Calculated properties

| crystal | space group | case | method | remark | result |
|---|---|---|---|---|---|
| an O vacancy near the interface of amorphous La2O3 on amorphous HfO2 | - | 5.2 Å into the amorphous HfO2 from interface 2, at a site bonded to 3 Hf, Fermi level at the VBM of amorphous La2O3, against O2 molecules | HISS | one site in one model; not checked against measurements | ΔE$_f$, charge state -1 11.27 eV; ΔE$_f$, charge state -2 16.15 eV |
| H on hfac-precovered Ir(211) (2.2 hfac nm⁻²) | - | 1.82 nm² cell, hfac: hexafluoroacetylacetonate | optB88-vdW//rev-vdW-DF2 | the same calculation in rev-vdW-DF2 missed its lab check on clean surfaces | reaction energy of formation from gaseous H$_2$ -0.52 eV |
| Al(CH3CH(CH2)CH3)Cl adsorbed on Al-terminated D023-ZrAl3(110) | - | - | optB88-vdW//rev-vdW-DF2 | the same calculation in rev-vdW-DF2 missed its lab check | formation energy (reference phases: Al(s), CH$_4$(g), HCl(g), H$_2$(g)) -0.06 eV |
| adsorbed SiH$_2$CH$_3$ on the silicon-terminated (111) surface of CoSi$_2$ already bearing 6.3 CH$_2$CHCH$_2$ per square nanometer | - | supercell area of 1.12 nm² | rev-vdW-DF2 | this method missed its lab check on clean surfaces; the surface itself rearranges; the layer rearranges into a higher form than its reference, and a lower one may exist; the search may have missed a lower arrangement of the layer | formation energy E$_f$ with respect to gaseous CH$_4$, SiH$_4$ and H$_2$ 0.73 eV; change in E$_{ads}$ with respect to the pristine surface (positive = less strongly bound) 1.36 eV |
| SiH$_2$I on nickel-terminated δ-Ni$_2$Si(100) (axes b < a < c) with a pre-existing chlorine coverage of 5.7 atoms per nm² | - | supercell area of 1.05 nm² | RPBE//rev-vdW-DF2 | the same calculation in rev-vdW-DF2 missed its lab check on clean surfaces | formation energy E$_f$ with respect to gaseous SiH$_4$, HI and H$_2$ -1.30 eV |
| BH$_2$ adsorbed on Mo(110) already carrying 4.5 N(CH$_3$)$_2$ adsorbates per square nanometre | - | supercell area of 1.12 nm² | RPBE//rev-vdW-DF2 | the same calculation in rev-vdW-DF2 missed its lab check on clean surfaces; the layer rearranges into a higher form than its reference, and a lower one may exist | formation energy with BH$_3$(g) and H$_2$(g) as reference states -1.17 eV; change in E$_{ads}$ with respect to the pristine surface (positive = less strongly bound) 0.88 eV |
| O interstitial near the amorphous ZrO$_2$/amorphous Al$_2$O$_3$ interface | - | 5.3 Å into a-ZrO$_2$ from interface 1, 3 Zr neighbours at q = +2, 3 Zr neighbours at q = -2, E$_F$ = E$_{VBM}$(a-ZrO$_2$), vs. O$_2$ molecules | DFT-HSE06 | one site in one model; not checked against measurements | ΔE$_f$, charge state 0 0.25 eV |
| N_O near the a-Al$_2$O$_3$/a-InGa$_3$Zn$_2$O$_8$ interface | - | 0.7 Å into the amorphous Al2O3 from interface 1, at a site bonded to 3 Al, Fermi level at the VBM of amorphous InGa3Zn2O8, against N2 molecules and O2 molecules | HISS | one site in one model; includes a wider rearrangement of the stack; not converged with the cell's size; not checked against measurements | ΔE$_f$, charge state +1 2.82 eV |
| Ga replacing As near the interface of Al$_2$O$_3$ on As-terminated GaAs(001) | - | 6.5 Å into the GaAs from interface 2, the lower As-terminated (001) face of GaAs against Al2O3, at a site bonded to 4 Ga, Fermi level at the VBM of GaAs, against α-Ga and grey As | DFT-HSE06 | one site in one model; not converged with the cell's size; a hybrid's energy for a metal is a doubtful reference; not checked against measurements | ΔE$_f$, charge state +1 2.47 eV; ΔE$_f$, charge state 0 2.43 eV |
| interstitial O near the interface of Al2O3 on cation-terminated In0.5Ga0.5As(001) | - | 6.0 Å into the In0.5Ga0.5As from interface 2, the lower cation-terminated (001) face of In0.5Ga0.5As against Al2O3, bonded to 1 As + 1 Ga + 1 In at charge +2, bonded to 2 Ga + 2 In at charge -2, Fermi level at the VBM of In0.5Ga0.5As, against O2 molecules | DFT-r2SCAN | one site in one model; not checked against measurements | ΔE$_f$, charge state 0 -1.27 eV |
| AlH(CH3) adsorbed on Al-terminated θ-CuAl2(001) precovered with 3.8 (Cp) per nm² | - | supercell area of 1.83 nm² | rev-vdW-DF2 | this method missed its lab check on clean surfaces; the surface itself rearranges; an adsorbed state may be short-lived; the search may have missed a lower arrangement of the layer | energy of formation from Al(s) and CH$_4$(g) 1.13 eV |
| CH3NC(CH3)O adsorbed on Co(0001) | - | - | rev-vdW-DF2 | this method missed its lab check | formation energy referenced to gas-phase CH$_4$, NH$_3$, H$_2$O and H$_2$ 2.19 eV |
| O interstitial near the amorphous Al$_2$O$_3$/amorphous In$_3$GaZn$_2$O$_8$ interface | - | 2.5 Å into the amorphous In3GaZn2O8 from interface 2, bonded to 1 Ga + 2 In + 1 Zn at charge +1, bonded to 3 In + 1 Zn at charge -2, Fermi level at the VBM of amorphous In3GaZn2O8, against O2 molecules | DFT-HSE06 | one site in one model; not converged with the cell's size; not checked against measurements | ΔE$_f$, charge state -1 3.63 eV |
| Al(CH$_2$CHCH$_2$)Cl adsorbed on the (100) facet of NiAl with Al as the terminating layer | - | - | optB88-vdW//rev-vdW-DF2 | the same calculation in rev-vdW-DF2 missed its lab check | formation energy (reference phases: Al(s), CH$_4$(g), HCl(g), H$_2$(g)) -0.39 eV |
| interstitial Si near the interface of HfO2/SiO2 on Si(001) | - | 2.2 Å into the amorphous SiO2 from interface 2, the first interface of SiO2 with HfO2, bonded to 4 O at charge +2, bonded to 2 O at charge 0, Fermi level at the VBM of Si, against Si | DFT-HSE06 | one site in one model; includes a wider rearrangement of the stack; the defect moves or rebonds away from this site; not converged with the cell's size; its depth differs with its charge; not checked against measurements | ΔE$_f$, charge state +2 0.53 eV |
| ZrSi$_2$ (zirconium disilicide) | Cmcm | neutral $\mathrm{V_{Zr}}$ | DFT-r2SCAN | not checked against measurements | formation energy relative to bulk Zr 3.59 eV |
| cyclo[CCCHCH(O)CH]* on Rh(100) | - | - | RPBE//rev-vdW-DF2 | the same calculation in rev-vdW-DF2 missed its lab check | formation energy E$_f$ with respect to gaseous H$_2$O, CH$_4$ and H$_2$ 8.02 eV |
| CH$_2$C(CH$_2$)N on the Al/Cu-terminated η2-CuAl(001) surface, with a the longest and b the shortest cell axis | - | - | rev-vdW-DF2 | this method missed its lab check | formation energy E$_f$ with respect to gaseous CH$_4$, NH$_3$ and H$_2$ 2.15 eV |
| SiBr$_2$N(CH$_3$)$_2$ on a C54 TiSi$_2$(131) surface terminated by both Si and Ti atoms (indexed with a < b < c) | - | - | optB88-vdW//rev-vdW-DF2 | the same calculation in rev-vdW-DF2 missed its lab check; a bond is so stretched that an adsorbate may be little more than its pieces; some starts fell apart, so it may be short-lived | formation energy against CH$_4$(g), NH$_3$(g), SiH$_4$(g), HBr(g) and H$_2$(g) -2.74 eV |
| H interstitial (H_i) near the interface, nitrided SiO$_2$ on 4H-SiC polar faces | - | 0.3 Å into the amorphous SiO2 from interface 2, the C face, (000-1), of 4H-SiC against nitrided SiO2, bonded to 1 N at charge +1, bonded to 1 C at charge -1, Fermi level at the VBM of 4H-SiC, against H2 molecules | DFT-r2SCAN | one site in one model; not checked against measurements | ΔE$_f$, charge state +1 -1.06 eV |
| CHCHCHCHC adsorbate on Pt(111) | - | - | rev-vdW-DF2 | this method missed its lab check | formation energy with CH$_4$(g) and H$_2$(g) as reference states 4.64 eV |
| Al(CH3)2 adsorbed on Al/Sc-terminated Al3Sc(111) precovered with 2.5 (MeCp) per nm² | - | supercell area of 2.03 nm² | r2SCAN+rVV10//rev-vdW-DF2 | the same calculation in rev-vdW-DF2 missed its lab check on clean surfaces; the surface itself rearranges; may include a further rebuilding of the surface | formation energy relative to Al(s), CH$_4$(g) and H$_2$(g) 0.78 eV |
| a-InGaZnO$_4$:F_i | - | site where it relaxes to a fluoride ion in charge state -1, d(F–In) = 2.10, 2.32 Å, d(F–Zn) = 2.24 Å, E$_F$ = E$_{CBM}$, μ_F = ½E(F$_2$) | DD-PBE0 | a learned potential made the glass; not checked against measurements; one site in one model; includes a lasting rearrangement of the glass | ΔE$_f$ (charge -1) -3.87 eV |
| intact O$_2$ molecule in the interstitial space of amorphous In–Ga–Zn oxide (In/Ga/Zn = 3/1/2) | - | at a site beside a void where it rests at charge 0 as a triplet O$_2$ molecule, O–Zn bonds of 2.27 Å and 2.13 Å, Fermi level at the conduction band minimum, against O$_2$ gas | HISS | a learned potential made the glass; not checked against measurements, and a related check on crystals missed; without dispersion; one site in one model; includes a lasting rearrangement of the glass | ΔE$_f$ (charge -1) -0.13 eV; ΔE$_f$ (charge -2) -0.81 eV |